DFT results

| formula | space group | theory | result |
|---|---|---|---|
| tetragonal TlCu2Te2 | I4/mmm | r2SCAN | bare Drude plasma energy 3.37 eV; lowest of the three principal unscreened plasma energies 1.76 eV; first (lowest) plasmon energy 1.51 eV; width of the transparency window above the plasmon 0.00 eV; solar absorptance of an opaque sample 58 %; daylight transmittance of a 10 nm film 44 % |
| trigonal Li2SnI6 | P-31m | r2SCAN+rVV10 shifted to the HSE06 gap | calculated absorption onset relative to the band gap 0.16 eV; photon energy hν at the 10 per micron onset of direct absorption 2.35 eV; direct absorption coefficient at 589 nm 5.6 per μm; ideal PCE at 0.5 μm absorber thickness (direct transitions only) 27.0 % |
| Hf2Ni3AgAl2 | P3m1 | r2SCAN | Im ε_inter at ħω = 0.5 eV 35; Im ε_inter at ħω = 0.75 eV 36; Im ε_inter at ħω = 1 eV 33; Im ε_inter at ħω = 1.25 eV 21; Im ε_inter at ħω = 1.5 eV 15; Im ε_inter at ħω = 2 eV 13 |
| monoclinic Mg3Au7 | C2/m | r2SCAN | plasma energy 6.85 eV; RMS Fermi velocity 11.0 ×10⁵ m/s; bulk resistivity × electron mean free path 12.0 ×10⁻¹⁶ Ω m²; min. plasma freq. 6.28 eV; maximum plasma energy ħω_p 7.18 eV; ρλ product along the best axis 11.2 ×10⁻¹⁶ Ω m² |